First-principles data

r²SCAN+rVV10 with HSE06 band edges gives Se vacancy in stannite Ag2CdGeSe4 [I-42m] (in the growth that favours it most) a formation energy with Fermi level at valence band top (charge +2) of 1.20 eV, a formation energy with Fermi level at valence band top (charge +1) of 1.67 eV, a formation energy with Fermi level at valence band top (charge 0) of 1.62 eV, a formation energy with Fermi level at valence band top (charge -1) of 2.36 eV and a formation energy with Fermi level at valence band top (charge -2) of 3.51 eV.
r²SCAN with HSE06 band edges gives a Ba dopant on a Cs site in orthorhombic CsNaTiO3 [Cmcm] (in the growth limit that most favours this defect) (remark: further charges may be stable) a formation energy with Fermi level at valence band top (charge +1) of -3.52 eV and a formation energy with Fermi level at valence band top (charge 0) of 0.65 eV.
r²SCAN with HSE06 band edges gives a Mg dopant on a Li site in rhombohedral Li7NbO6 [R3] (3a site, fractional coordinates 0, 0, 0, growth limit where the defect forms most readily) (remark: further charges may be stable; The perfect crystal gains by a distortion that a defect or a carrier set off in another calculation, so it is probably unstable at 0 K, and these numbers are for the undistorted form) a formation energy with Fermi level at valence band top (charge +1) of -3.44 eV and a formation energy with Fermi level at valence band top (charge 0) of 0.60 eV.
r²SCAN with HSE06 band edges predicts that interstitial H in ZnSc2O4 spinel (in the growth limit that most favours this defect) has a formation energy with Fermi level at valence band top (charge +1) of -1.63 eV and a formation energy with Fermi level at valence band top (charge -1) of 6.42 eV.
r²SCAN with HSE06 band edges predicts that F on O's site in beta-Ca2SiO4 [P21/c] (site 4e at 0.28 0.51 0.06, in the growth that favours it most) has a formation energy with Fermi level at valence band top (charge +1) of -2.91 eV, a formation energy with Fermi level at valence band top (charge 0) of 2.65 eV and a formation energy with Fermi level at valence band top (charge -1) of 7.63 eV.
r²SCAN+rVV10 with HSE06 band edges gives an Al dopant on a Mg site in cubic Mg3HgTe4 [P-43m] (in the growth limit that most favours this defect) a formation energy with Fermi level at valence band top (charge +1) of -0.97 eV, a formation energy with Fermi level at valence band top (charge 0) of 0.99 eV and a formation energy with Fermi level at valence band top (charge -1) of 3.15 eV.
r²SCAN+rVV10 with HSE06 band edges predicts that an Al vacancy in monoclinic Cu2Al2Te3S [C2] (in the growth limit that most favours this defect) (remark: further charges may be stable) has a formation energy with Fermi level at valence band top (charge -2) of 3.79 eV and a formation energy with Fermi level at valence band top (charge -3) of 4.72 eV.
r²SCAN with HSE06 band edges gives a Mg dopant on an Al site in monoclinic ScAl7N8 [Cm] (2a site, fractional coordinates 0.51, 0, 0.01, growth limit where the defect forms most readily) (remark: further charges may be stable) a formation energy with Fermi level at valence band top (charge +1) of 2.15 eV, a formation energy with Fermi level at valence band top (charge 0) of 1.84 eV and a formation energy with Fermi level at valence band top (charge -1) of 2.96 eV.
r²SCAN with HSE06 band edges predicts that an O vacancy in rhombohedral K7BaY2B15O30 [R32] (18f (0.01, 0.82, 0.08), growth conditions giving the lowest defect formation energy) (remark: further charges may be stable) has a formation energy with Fermi level at valence band top (charge +2) of -4.63 eV, a formation energy with Fermi level at valence band top (charge +1) of -1.32 eV and a formation energy with Fermi level at valence band top (charge 0) of 1.34 eV.
r²SCAN with HSE06 band edges predicts that interstitial H in KNaS [Pnma] (in the growth that favours it most) has a formation energy with Fermi level at valence band top (charge +1) of -0.25 eV, a formation energy with Fermi level at valence band top (charge 0) of 1.76 eV and a formation energy with Fermi level at valence band top (charge -1) of 4.69 eV.
r²SCAN with HSE06 band edges predicts that a Zr dopant on an Y site in h-yttrium indium oxide (2a site, fractional coordinates 0, 0, 0, growth limit where the defect forms most readily) has a formation energy with Fermi level at valence band top (charge +1) of -2.55 eV and a formation energy with Fermi level at valence band top (charge 0) of 0.98 eV.
r²SCAN+rVV10 with HSE06 band edges gives a Nb dopant on a Hf site in monoclinic CsAgHfTe3 [P21/m] (in the growth limit that most favours this defect) a formation energy with Fermi level at valence band top (charge +1) of 0.56 eV, a formation energy with Fermi level at valence band top (charge 0) of 0.55 eV, a formation energy with Fermi level at valence band top (charge -1) of 1.22 eV and a formation energy with Fermi level at valence band top (charge -2) of 2.40 eV.